Relaxed structures from a DFT study of Sb substituting for Si at the coincidence interface of Si-terminated CoSi2(111) with N-terminated wurtzite AlN(000-1)

They can include metastable forms and reference structures, such as a clean host or a free molecule. Learned potentials proposed many of the starting structures, and made any amorphous part.

A periodic cell (Al52Co36N52SbSi71), relaxed in r2SCAN with the first 53 atoms held:
212
Lattice="11.2757 0 0 -5.6379 9.765 0 -1.1469 0.1713 22.6088" pbc="T T T"
Co 1.336 0.037 0.411
Co 5.09 0.062 0.425
Co 3.143 3.246 0.444
Co -0.554 3.274 0.433
Co -2.417 6.636 0.377
Co 5.113 6.554 0.401
Co 3.284 9.759 0.373
Co 6.971 3.286 0.582
Si -0.534 5.492 1.172
Si 3.195 5.456 1.185
Si 1.358 8.713 1.197
Si 5.07 2.213 1.343
Si 8.859 2.172 1.307
Si 6.989 5.485 1.274
Si 5.119 8.709 1.316
Si -2.42 8.757 1.317
Si 1.305 2.182 1.351
N 0.176 6.709 19.482
N 4.488 2.232 19.63
N 7.559 2.936 19.614
N -0.649 3.712 19.625
N 2.351 4.533 19.625
N 5.415 5.24 19.62
N -2.798 5.924 19.609
N 3.19 7.514 19.621
N -2.012 8.928 19.637
N 0.988 9.7 19.614
N 9.715 0.719 19.677
N 1.488 1.466 19.693
N -5.023 8.213 19.681
Al 6.229 1.706 20.177
Al 4.09 4 20.186
Al 7.144 4.7 20.184
Al -1.04 5.482 20.207
Al 1.856 6.281 20.202
Al -0.272 8.388 20.196
Al 3.259 0.918 20.273
Al -1.973 2.517 20.271
Al 1.117 3.248 20.291
Al 4.889 6.96 20.266
Al -3.301 7.631 20.295
Al 2.716 9.279 20.291
Al 0.179 0.21 20.4
Si 0.177 4.501 22.486
Si -5.459 7.832 22.547
Si 2.111 7.807 22.468
Si -1.71 7.852 22.473
Si -1.66 1.294 22.553
Si 2.057 1.276 22.568
Si 5.848 1.311 22.583
Si 3.943 4.515 22.59
Si -3.594 4.557 22.588
Co 0.189 6.721 22.59
Si 1.362 6.539 2.696
Si 5.099 6.527 2.741
Si -2.415 6.564 2.737
Si 3.247 9.763 2.748
Si 1.344 0.023 2.78
Si 5.087 0.03 2.774
Si -0.519 3.25 2.766
Si 3.217 3.248 2.784
Si 6.969 3.262 2.839
Co -0.49 5.458 3.417
Co 8.875 2.147 3.537
Co 3.203 5.436 3.46
Co 6.976 5.473 3.519
Co 1.349 8.687 3.454
Co 1.358 2.175 3.609
Co 5.082 2.163 3.622
Co -2.435 8.718 3.583
Co 5.115 8.677 3.568
Si -2.387 4.369 4.129
Si -0.538 7.617 4.237
Si -0.514 1.078 4.336
Si 6.985 1.067 4.317
Si 1.349 4.346 4.31
Si 5.093 4.364 4.285
Si 3.212 7.594 4.287
Si -4.287 7.617 4.361
Si 3.211 1.086 4.453
Si -0.482 5.43 5.699
Si 8.897 2.123 5.77
Si 3.202 5.408 5.752
Si 6.967 5.455 5.759
Si 1.314 8.654 5.762
Si 5.17 8.664 5.834
Si 1.378 2.143 5.885
Si 5.105 2.118 5.876
Si -2.451 8.719 5.866
Co -2.381 4.335 6.356
Co -0.551 7.583 6.507
Co 5.125 4.372 6.616
Co 3.17 7.544 6.594
Co 7.023 1.042 6.675
Co -0.502 1.062 6.677
Co 1.361 4.363 6.695
Co -4.309 7.609 6.812
Co 3.193 1.036 6.895
Si 3.301 9.674 7.016
Si 7.074 3.249 7.076
Si -0.557 3.258 7.123
Si -2.406 6.456 7.059
Si 3.255 3.234 7.247
Si 5.029 6.528 7.16
Si 1.232 6.537 7.314
Si -0.503 9.727 7.322
Si -4.333 9.793 7.629
Si -2.426 4.333 8.6
Si 5.331 3.637 8.742
Si -0.946 7.521 8.738
Si -0.484 1.353 8.945
Si 3.115 6.968 8.88
Si 1.861 4.367 8.961
Si -4.802 7.792 9.033
Sb 7.929 0.481 9.254
Co 7.291 2.808 9.305
Co -0.28 3.789 9.302
Co 5.203 5.865 9.286
Co -2.973 6.429 9.256
Co 3.477 2.539 9.411
Co -1.295 9.678 9.418
Co 0.907 6.411 9.651
Si 5.577 1.648 10.254
Si -1.984 2.627 10.296
Si 7.018 4.846 10.281
Si -1.125 5.596 10.338
Co -4.987 9.725 10.299
Si 1.202 2.56 10.42
Si 3.894 4.446 10.426
Si -3.053 8.259 10.499
Si 0.21 8.535 10.546
Si 2.793 0.836 10.632
Si 4.691 7.688 10.598
Co 2.437 8.268 10.563
N 6.064 1.74 12.097
N 9.259 2.483 12.09
N 7.071 4.796 12.117
N 1.07 3.148 12.171
N 4.026 4.133 12.192
N -1.143 5.51 12.156
N 0.178 0.245 12.31
N 1.906 6.289 12.318
N 4.963 7.132 12.3
N -3.22 7.833 12.267
N -0.252 8.507 12.296
N 3.136 1 12.394
N 2.729 9.26 12.35
Al 7.463 2.982 12.619
Al 9.712 0.691 12.737
Al -0.682 3.724 12.688
Al -2.873 6.034 12.726
Al 4.41 2.317 12.793
Al 2.267 4.55 12.775
Al 5.363 5.356 12.763
Al 0.207 6.745 12.797
Al 1.039 9.797 12.819
Al 1.404 1.454 12.945
Al 3.171 7.529 12.88
Al -4.984 8.331 12.855
Al -1.947 9.045 12.909
N 7.521 2.988 14.559
N -0.7 3.735 14.593
N -2.881 5.997 14.624
N 9.71 0.756 14.663
N 4.482 2.281 14.68
N 2.314 4.477 14.671
N 5.368 5.267 14.654
N 0.141 6.749 14.692
N -5.011 8.257 14.738
N 1.009 9.79 14.703
N 1.45 1.496 14.791
N 3.216 7.51 14.756
N -1.995 9.015 14.758
Al -2.012 2.492 15.215
Al 7.103 4.736 15.217
Al -1.149 5.478 15.217
Al 1.9 6.247 15.232
Al 0.145 0.237 15.314
Al 3.196 1.007 15.313
Al 6.222 1.77 15.255
Al 1.018 3.25 15.292
Al 4.056 4.024 15.268
Al 4.95 7.016 15.294
Al -3.295 7.74 15.296
Al -0.261 8.508 15.278
Al 2.767 9.281 15.254
N 6.231 1.745 17.149
N -1.995 2.484 17.124
N 7.116 4.722 17.121
N -1.136 5.456 17.097
N 1.914 6.242 17.118
N -0.271 8.494 17.145
N 0.163 0.225 17.203
N 3.202 0.979 17.195
N 1.04 3.239 17.175
N 4.072 4.003 17.159
N 4.948 6.996 17.179
N -3.3 7.717 17.177
N 2.766 9.268 17.154
Al 0.169 6.724 17.635
Al 4.494 2.242 17.742
Al 7.553 2.971 17.723
Al -0.692 3.726 17.734
Al 2.332 4.511 17.735
Al 5.39 5.247 17.73
Al -2.845 5.964 17.722
Al 3.198 7.509 17.719
Al -2.004 8.974 17.746
Al 1.026 9.737 17.723
Al 9.708 0.732 17.774
Al 1.463 1.479 17.787
Al -5.03 8.24 17.787

A periodic cell (Al52Co36N52SbSi71), relaxed in r2SCAN with the first 53 atoms held:
212
Lattice="11.2757 0 0 -5.6379 9.765 0 -1.1469 0.1713 22.6088" pbc="T T T"
Co 1.336 0.037 0.411
Co 5.09 0.062 0.425
Co 3.143 3.246 0.444
Co -0.554 3.274 0.433
Co -2.417 6.636 0.377
Co 5.113 6.554 0.401
Co 3.284 9.759 0.373
Co 6.971 3.286 0.582
Si -0.534 5.492 1.172
Si 3.195 5.456 1.185
Si 1.358 8.713 1.197
Si 5.07 2.213 1.343
Si 8.859 2.172 1.307
Si 6.989 5.485 1.274
Si 5.119 8.709 1.316
Si -2.42 8.757 1.317
Si 1.305 2.182 1.351
N 0.176 6.709 19.482
N 4.488 2.232 19.63
N 7.559 2.936 19.614
N -0.649 3.712 19.625
N 2.351 4.533 19.625
N 5.415 5.24 19.62
N -2.798 5.924 19.609
N 3.19 7.514 19.621
N -2.012 8.928 19.637
N 0.988 9.7 19.614
N 9.715 0.719 19.677
N 1.488 1.466 19.693
N -5.023 8.213 19.681
Al 6.229 1.706 20.177
Al 4.09 4 20.186
Al 7.144 4.7 20.184
Al -1.04 5.482 20.207
Al 1.856 6.281 20.202
Al -0.272 8.388 20.196
Al 3.259 0.918 20.273
Al -1.973 2.517 20.271
Al 1.117 3.248 20.291
Al 4.889 6.96 20.266
Al -3.301 7.631 20.295
Al 2.716 9.279 20.291
Al 0.179 0.21 20.4
Si 0.177 4.501 22.486
Si -5.459 7.832 22.547
Si 2.111 7.807 22.468
Si -1.71 7.852 22.473
Si -1.66 1.294 22.553
Si 2.057 1.276 22.568
Si 5.848 1.311 22.583
Si 3.943 4.515 22.59
Si -3.594 4.557 22.588
Co 0.189 6.721 22.59
Si 8.866 0.02 2.739
Si -2.426 6.573 2.738
Si 1.347 6.559 2.706
Si 1.336 0.032 2.785
Si 5.084 0.047 2.771
Si -0.535 3.252 2.769
Si 3.196 3.256 2.8
Si 6.96 3.265 2.843
Si 5.088 6.562 2.751
Co -0.511 5.466 3.41
Co 3.192 5.466 3.443
Co 6.96 5.481 3.507
Co 1.335 8.718 3.46
Co 1.321 2.164 3.635
Co 5.072 2.176 3.633
Co 8.866 2.153 3.565
Co -2.423 8.727 3.572
Co 5.087 8.733 3.583
Si -2.406 4.38 4.123
Si 1.338 4.365 4.287
Si 5.067 4.389 4.278
Si -4.315 7.649 4.313
Si -0.532 7.627 4.257
Si 3.197 7.629 4.299
Si -0.551 1.102 4.433
Si 6.978 1.088 4.367
Si 3.192 1.097 4.454
Si -0.501 5.463 5.695
Si 3.177 5.466 5.734
Si 6.921 5.517 5.748
Si 8.854 2.133 5.822
Si -2.415 8.715 5.845
Si 1.339 8.714 5.776
Si 1.325 2.112 5.929
Si 5.082 2.148 5.889
Si 5.051 8.781 5.885
Co -2.443 4.398 6.345
Co 1.356 4.369 6.609
Co 5.062 4.424 6.603
Co -0.488 7.577 6.552
Co 3.155 7.612 6.588
Co -4.334 7.712 6.641
Co 7.036 1.081 6.802
Co 3.174 1.037 6.872
Co -0.606 1.113 6.944
Si 6.988 3.323 7.066
Si -0.591 3.37 7.064
Si -2.458 6.503 7.069
Si 5.052 6.592 7.128
Si 3.216 3.241 7.242
Si -0.531 9.739 7.294
Si 1.322 6.483 7.407
Si 3.179 9.614 7.574
Si -4.355 9.769 7.722
Si -2.471 4.15 8.609
Si -0.959 7.614 8.697
Si 5.205 3.765 8.785
Si 3.211 7.277 8.817
Si 1.592 4.168 8.874
Si -4.543 7.496 8.912
Si 6.929 0.554 9.052
Si -0.794 0.737 9.208
Co 7.149 2.791 9.235
Co -0.526 3.043 9.229
Co 5.088 5.94 9.249
Co -2.663 6.31 9.3
Co 3.404 2.576 9.419
Co -0.943 9.633 9.502
Co 2.931 9.099 10.141
Si 7.008 4.91 10.206
Sb -0.614 5.335 10.21
Co 1.758 6.2 10.18
Si 8.959 2.181 10.328
Co -4.784 9.539 10.265
Si 5.484 1.851 10.367
Si 1.201 2.331 10.411
Si 3.605 4.585 10.403
Si 4.921 7.793 10.51
Si -2.902 8.169 10.484
Si 0.645 8.356 10.48
Si 2.973 0.763 10.611
N 6.058 1.785 12.145
N 9.191 2.407 12.118
N 1.075 3.059 12.15
N 7.077 4.803 12.069
N 3.993 4.13 12.166
N 4.971 7.151 12.214
N -0.07 8.454 12.205
N 2.779 9.267 12.234
N 0.239 0.201 12.301
N -1.039 5.397 12.312
N 1.926 6.215 12.271
N -3.109 7.776 12.26
N 3.214 0.95 12.395
Al 9.76 0.652 12.74
Al 7.453 3.006 12.655
Al -0.685 3.59 12.727
Al 5.346 5.349 12.698
Al -2.805 5.969 12.7
Al 4.402 2.337 12.823
Al 2.256 4.478 12.788
Al 0.253 6.702 12.841
Al 3.171 7.525 12.768
Al -4.914 8.288 12.823
Al 1.098 9.821 12.781
Al 1.473 1.388 12.938
Al -1.813 8.998 12.857
N 7.533 2.986 14.583
N -0.679 3.663 14.627
N 5.377 5.255 14.613
N -2.851 5.962 14.613
N 9.741 0.717 14.661
N 4.493 2.273 14.698
N 2.316 4.451 14.679
N 0.184 6.73 14.714
N 3.224 7.492 14.678
N -4.972 8.223 14.709
N -1.932 8.983 14.721
N 1.051 9.782 14.671
N 1.49 1.457 14.785
Al -2.004 2.452 15.23
Al 7.112 4.734 15.213
Al -1.121 5.435 15.2
Al 1.935 6.228 15.24
Al 2.793 9.251 15.245
Al 0.179 0.201 15.301
Al 3.233 0.97 15.304
Al 6.24 1.758 15.251
Al 1.04 3.204 15.304
Al 4.07 4.018 15.265
Al 4.964 7.002 15.254
Al -3.25 7.711 15.268
Al -0.213 8.494 15.278
N 6.242 1.73 17.146
N -1.989 2.462 17.134
N 7.122 4.717 17.119
N -1.119 5.439 17.09
N 1.936 6.232 17.119
N -0.25 8.485 17.143
N 2.78 9.249 17.145
N 0.179 0.207 17.195
N 3.219 0.959 17.19
N 1.056 3.218 17.183
N 4.085 3.996 17.157
N 4.957 6.989 17.153
N -3.279 7.707 17.159
Al 0.182 6.711 17.631
Al 4.504 2.231 17.737
Al 7.56 2.963 17.721
Al -0.681 3.71 17.732
Al 2.344 4.497 17.736
Al 5.398 5.244 17.727
Al -2.83 5.954 17.715
Al 3.214 7.498 17.723
Al -1.987 8.959 17.745
Al 1.041 9.727 17.725
Al 9.722 0.714 17.772
Al 1.478 1.459 17.786
Al -5.014 8.224 17.776

A periodic cell (Al52Co36N52SbSi71), relaxed in r2SCAN with the first 53 atoms held:
212
Lattice="11.2757 0 0 -5.6379 9.765 0 -1.1469 0.1713 22.6088" pbc="T T T"
Co 1.336 0.037 0.411
Co 5.09 0.062 0.425
Co 3.143 3.246 0.444
Co -0.554 3.274 0.433
Co -2.417 6.636 0.377
Co 5.113 6.554 0.401
Co 3.284 9.759 0.373
Co 6.971 3.286 0.582
Si -0.534 5.492 1.172
Si 3.195 5.456 1.185
Si 1.358 8.713 1.197
Si 5.07 2.213 1.343
Si 8.859 2.172 1.307
Si 6.989 5.485 1.274
Si 5.119 8.709 1.316
Si -2.42 8.757 1.317
Si 1.305 2.182 1.351
N 0.176 6.709 19.482
N 4.488 2.232 19.63
N 7.559 2.936 19.614
N -0.649 3.712 19.625
N 2.351 4.533 19.625
N 5.415 5.24 19.62
N -2.798 5.924 19.609
N 3.19 7.514 19.621
N -2.012 8.928 19.637
N 0.988 9.7 19.614
N 9.715 0.719 19.677
N 1.488 1.466 19.693
N -5.023 8.213 19.681
Al 6.229 1.706 20.177
Al 4.09 4 20.186
Al 7.144 4.7 20.184
Al -1.04 5.482 20.207
Al 1.856 6.281 20.202
Al -0.272 8.388 20.196
Al 3.259 0.918 20.273
Al -1.973 2.517 20.271
Al 1.117 3.248 20.291
Al 4.889 6.96 20.266
Al -3.301 7.631 20.295
Al 2.716 9.279 20.291
Al 0.179 0.21 20.4
Si 0.177 4.501 22.486
Si -5.459 7.832 22.547
Si 2.111 7.807 22.468
Si -1.71 7.852 22.473
Si -1.66 1.294 22.553
Si 2.057 1.276 22.568
Si 5.848 1.311 22.583
Si 3.943 4.515 22.59
Si -3.594 4.557 22.588
Co 0.189 6.721 22.59
Si 8.86 0.039 2.739
Si -2.424 6.588 2.742
Si 1.348 6.575 2.705
Si 5.097 6.574 2.749
Si 1.338 0.051 2.785
Si 5.087 0.061 2.769
Si -0.53 3.274 2.769
Si 3.21 3.276 2.794
Si 6.967 3.272 2.842
Co -0.511 5.49 3.413
Co 3.202 5.489 3.438
Co 6.967 5.481 3.503
Co 1.332 8.734 3.466
Co 1.34 2.192 3.625
Co 5.08 2.187 3.639
Co 8.874 2.174 3.568
Co -2.423 8.752 3.574
Co 5.082 8.754 3.566
Si -2.4 4.397 4.149
Si 1.343 4.393 4.27
Si 5.072 4.398 4.282
Si -4.315 7.652 4.268
Si -0.543 7.653 4.263
Si 3.2 7.653 4.292
Si -0.532 1.132 4.413
Si 6.99 1.117 4.372
Si 3.203 1.122 4.46
Si -0.523 5.506 5.691
Si 3.202 5.497 5.715
Si 6.934 5.518 5.748
Si 8.897 2.171 5.826
Si 1.334 8.759 5.771
Si 5.041 8.806 5.848
Si 1.364 2.196 5.908
Si 5.083 2.193 5.902
Si -2.455 8.756 5.862
Co -2.414 4.43 6.385
Co -4.375 7.7 6.548
Co 5.061 4.424 6.619
Co 1.375 4.454 6.578
Co -0.549 7.636 6.574
Co 3.155 7.663 6.592
Co 7.088 1.111 6.817
Co 3.191 1.092 6.934
Co -0.529 1.178 6.871
Si -0.554 3.42 7.104
Si 7.03 3.352 7.07
Si -2.502 6.543 7.143
Si 5.022 6.588 7.109
Si -0.484 9.779 7.248
Si 3.188 3.318 7.328
Si 1.296 6.607 7.254
Si -4.366 9.719 7.538
Si 3.313 9.676 7.574
Si -2.362 4.189 8.699
Si 5.285 3.722 8.766
Si 1.244 4.607 8.773
Si -4.597 7.307 8.759
Si 3.162 7.31 8.842
Si -0.932 7.553 8.799
Si 7.182 0.568 9.101
Si -0.565 0.902 9.146
Co 7.245 2.809 9.222
Co 4.959 5.824 9.21
Co -0.421 3.202 9.314
Co 3.618 2.466 9.405
Co -2.618 6.272 9.384
Co -0.607 9.701 9.43
Co 3.342 9.276 10.055
Sb 2.762 0.467 10.18
Si 6.999 4.904 10.205
Si 9.061 2.166 10.325
Si -0.758 5.363 10.31
Co 1.666 6.197 10.277
Co -5.071 9.147 10.261
Si 5.651 1.873 10.398
Si 1.482 2.89 10.414
Si 3.588 4.438 10.423
Si 0.68 8.264 10.486
Si 4.896 7.466 10.586
Si -3.336 7.763 10.69
N 9.217 2.398 12.122
N 7.059 4.755 12.083
N -1.038 5.38 12.138
N 6.096 1.757 12.167
N 1.152 3.107 12.186
N 4.004 4.068 12.197
N -0.104 8.435 12.176
N 2.778 9.239 12.21
N 0.213 0.169 12.284
N 1.916 6.202 12.298
N 4.905 7.031 12.315
N 3.188 0.879 12.386
N -3.193 7.688 12.422
Al 9.749 0.636 12.734
Al 7.477 2.974 12.674
Al -0.653 3.597 12.662
Al -2.803 5.877 12.729
Al 4.381 2.253 12.794
Al 5.342 5.261 12.768
Al 0.223 6.671 12.797
Al 3.14 7.511 12.815
Al 1.094 9.785 12.777
Al 1.473 1.356 12.888
Al 2.303 4.492 12.851
Al -5.009 8.254 12.864
Al -1.855 8.964 12.851
N 7.536 2.958 14.594
N -0.673 3.663 14.583
N -2.842 5.905 14.63
N 9.73 0.702 14.662
N 4.488 2.237 14.686
N 2.328 4.446 14.719
N 5.379 5.216 14.664
N 0.163 6.7 14.684
N 3.204 7.481 14.71
N -5.007 8.2 14.742
N -1.945 8.945 14.722
N 1.042 9.749 14.664
N 1.471 1.441 14.756
Al 6.232 1.728 15.245
Al -1.994 2.442 15.216
Al 7.115 4.696 15.24
Al -1.117 5.409 15.217
Al 0.168 0.19 15.302
Al 3.216 0.942 15.278
Al 1.037 3.186 15.289
Al 4.073 3.976 15.284
Al 1.915 6.217 15.252
Al 4.944 6.972 15.278
Al -3.265 7.678 15.253
Al -0.228 8.466 15.269
Al 2.785 9.243 15.257
N 6.24 1.715 17.143
N -1.985 2.456 17.126
N 7.122 4.7 17.136
N -1.117 5.426 17.098
N 1.925 6.224 17.128
N -0.254 8.47 17.137
N 0.175 0.199 17.196
N 3.211 0.944 17.177
N 1.051 3.204 17.174
N 4.082 3.975 17.171
N 4.947 6.972 17.17
N -3.286 7.688 17.153
N 2.775 9.244 17.153
Al 0.177 6.703 17.638
Al 4.499 2.211 17.736
Al 7.561 2.947 17.721
Al -0.68 3.697 17.735
Al 2.339 4.485 17.733
Al 5.394 5.228 17.732
Al -2.832 5.942 17.717
Al 3.206 7.49 17.726
Al -1.995 8.946 17.736
Al 1.035 9.716 17.725
Al 9.722 0.709 17.772
Al 1.476 1.449 17.783
Al -5.018 8.213 17.772

A slab (Al52Co36N52SbSi71, net moment 8 μB), relaxed in r2SCAN with the first 53 atoms held:
212
Lattice="11.2757 0 0 -5.6379 9.765 0 0 0 33.66" pbc="T T F"
N 0.176 6.709 13.651
N 9.715 0.719 13.846
N 4.488 2.232 13.799
N 7.559 2.936 13.782
N -0.649 3.712 13.794
N 2.351 4.533 13.793
N 5.415 5.24 13.789
N -2.798 5.924 13.778
N 3.19 7.514 13.79
N 6.253 8.213 13.85
N -2.012 8.928 13.806
N 0.988 9.7 13.783
N 1.488 1.466 13.862
Al 6.229 1.706 14.346
Al 3.259 0.918 14.441
Al 9.303 2.517 14.44
Al 4.09 4 14.354
Al 7.144 4.7 14.353
Al -1.04 5.482 14.376
Al 1.856 6.281 14.371
Al 4.889 6.96 14.434
Al -0.272 8.388 14.364
Al 1.117 3.248 14.46
Al -3.301 7.631 14.463
Al 2.716 9.279 14.459
Al 0.179 0.21 14.569
Si 2.111 7.807 16.637
Si -1.71 7.852 16.642
Si 2.057 1.276 16.737
Si 9.616 1.294 16.721
Si 0.177 4.501 16.654
Si 5.817 7.832 16.716
Si 5.848 1.311 16.752
Si 3.943 4.515 16.758
Si 7.682 4.557 16.756
Co 0.189 6.721 16.759
Co 0.189 0.208 17.189
Co 3.943 0.233 17.203
Co 7.775 0.165 17.151
Co -1.701 3.445 17.211
Co 1.996 3.418 17.222
Co 3.966 6.725 17.178
Co -3.564 6.808 17.154
Co 5.824 3.458 17.36
Si -1.681 5.663 17.95
Si 2.048 5.628 17.963
Si 0.211 8.884 17.974
Si 7.712 2.344 18.084
Si 0.158 2.354 18.128
Si 3.924 2.384 18.12
Si 5.842 5.656 18.052
Si -3.567 8.929 18.094
Si 3.972 8.88 18.094
N 3.216 0.968 6.537
N 9.28 2.467 6.501
N -1.122 5.465 6.548
N 4.951 6.968 6.5
N -0.26 8.471 6.538
N 0.176 0.207 6.617
N 6.244 1.714 6.627
N 1.04 3.209 6.616
N 4.081 3.968 6.551
N 7.112 4.72 6.625
N 1.91 6.225 6.621
N -3.29 7.731 6.614
N 2.782 9.23 6.613
Al 9.705 0.783 6.947
Al 4.462 2.233 6.928
Al -0.749 3.721 6.897
Al 5.327 5.244 6.912
Al 0.121 6.737 6.909
Al 3.281 7.458 6.939
Al 6.202 8.173 6.949
Al -1.95 9.019 6.909
Al 1.001 9.681 6.95
Al 1.532 1.44 6.964
Al 7.609 2.947 6.953
Al 2.391 4.451 6.957
Al -2.805 5.96 6.95
N 9.731 0.691 8.894
N 1.466 1.464 8.904
N 4.524 2.202 8.908
N 7.544 2.968 8.904
N -0.668 3.696 8.882
N 2.34 4.465 8.897
N 5.394 5.22 8.902
N -2.875 5.973 8.891
N 0.197 6.717 8.888
N 3.206 7.483 8.887
N 6.26 8.24 8.896
N -2.011 8.961 8.888
N 1.062 9.745 8.892
Al -1.113 5.454 9.342
Al -0.262 8.475 9.348
Al 0.181 0.21 9.448
Al 3.212 0.951 9.394
Al 6.247 1.719 9.431
Al 9.299 2.458 9.382
Al 1.045 3.213 9.432
Al 4.093 3.964 9.385
Al 7.111 4.718 9.427
Al 1.918 6.223 9.403
Al 4.954 6.976 9.384
Al -3.296 7.723 9.428
Al 2.784 9.229 9.428
N 3.204 0.952 11.349
N 9.299 2.456 11.333
N 4.084 3.975 11.339
N -1.12 5.448 11.282
N 1.931 6.23 11.313
N 4.948 6.987 11.337
N -0.27 8.48 11.29
N 2.778 9.241 11.349
N 0.181 0.21 11.376
N 6.243 1.71 11.357
N 1.065 3.21 11.358
N 7.126 4.71 11.352
N -3.302 7.707 11.354
Al 0.175 6.718 11.764
Al 9.723 0.715 11.907
Al 1.483 1.459 11.916
Al 4.498 2.216 11.862
Al 7.564 2.951 11.859
Al -0.674 3.714 11.854
Al 2.351 4.488 11.864
Al 5.39 5.232 11.856
Al -2.831 5.955 11.854
Al 3.211 7.489 11.862
Al 6.249 8.222 11.91
Al -1.998 8.958 11.861
Al 1.026 9.71 11.857
Si 7.715 0.201 19.548
Si -3.568 6.735 19.539
Si 0.19 6.723 19.493
Si 3.953 6.721 19.546
Si 0.188 0.206 19.58
Si 3.947 0.216 19.566
Si -1.698 3.46 19.566
Si 2.055 3.459 19.579
Si 5.826 3.463 19.633
Co -1.669 5.652 20.23
Co 2.048 5.653 20.239
Co 0.193 8.866 20.234
Co 7.714 2.362 20.344
Co 5.833 5.652 20.32
Co -3.565 8.891 20.342
Co 3.945 8.884 20.339
Co 0.181 2.375 20.36
Co 3.936 2.375 20.366
Si 2.064 1.291 21.115
Si 5.828 1.268 21.093
Si 9.584 1.286 21.111
Si 0.187 4.558 21.087
Si 3.935 4.569 21.069
Si 7.726 4.56 21.064
Si -1.679 7.804 21.096
Si 2.062 7.802 21.099
Si 5.83 7.806 21.096
Si 7.712 2.368 22.645
Si -1.675 5.645 22.574
Si 2.066 5.644 22.581
Si 5.835 5.636 22.624
Si -3.551 8.887 22.649
Si 0.198 8.879 22.565
Si 3.947 8.883 22.647
Si 0.195 2.38 22.662
Si 3.957 2.369 22.66
Co 2.076 1.291 23.409
Co 5.834 1.266 23.393
Co 9.589 1.287 23.406
Co 0.195 4.563 23.376
Co 3.945 4.558 23.364
Co 7.724 4.554 23.359
Co -1.664 7.803 23.391
Co 2.058 7.803 23.395
Co 5.837 7.801 23.391
Si 5.835 3.462 24.132
Si -3.551 6.718 24.149
Si 3.946 6.72 24.149
Si 0.195 0.204 24.165
Si 3.956 0.199 24.189
Si 7.711 0.198 24.189
Si -1.68 3.47 24.15
Si 2.07 3.474 24.153
Si 0.196 6.715 24.194
Si 2.083 1.286 25.702
Si 5.836 1.286 25.686
Si 9.588 1.286 25.7
Si 3.953 4.549 25.668
Si 7.718 4.549 25.663
Si 0.197 4.557 25.676
Si -1.676 7.799 25.686
Si 2.072 7.799 25.688
Si 5.837 7.8 25.689
Co -1.674 3.458 26.439
Co 2.07 3.459 26.442
Co 5.836 3.463 26.42
Co -3.558 6.714 26.438
Co 3.958 6.715 26.437
Co 0.199 0.213 26.451
Co 3.944 0.214 26.486
Co 7.729 0.214 26.486
Co 0.198 6.697 26.494
Si 0.197 2.381 27.098
Si 3.959 2.404 27.073
Si 7.715 2.405 27.073
Si -1.703 5.613 27.088
Si 2.1 5.615 27.088
Si 5.839 5.626 27.081
Si -3.579 8.872 27.087
Si 3.977 8.872 27.087
Sb 0.199 8.884 27.709
